Calculated properties

alpha-potassium gadolinium tungstate / r²SCAN / conduction-band effective mass: 3.10 m_e
MgSO3 in P21/c / r²SCAN / conduction-band effective mass: 4.40 m_e
Rb2SrOs2O7 in I4/mmm / r²SCAN / conduction-band effective mass: 0.87 m_e
ZnMn3F8 in #21 / r2SCAN+U / conduction-band effective mass: 0.57 m_e
C30H24N4 in #2 / r2SCAN+rVV10 / conduction-band effective mass: 4.20 m_e
Na2TlYBr6 in #146 / r2SCAN+rVV10 / conduction-band effective mass: 3.00 m_e
Na5InS4 in #11 / r²SCAN / conduction-band effective mass: 0.32 m_e
RbBi in #14 / r2SCAN+rVV10 / conduction-band effective mass: 0.76 m_e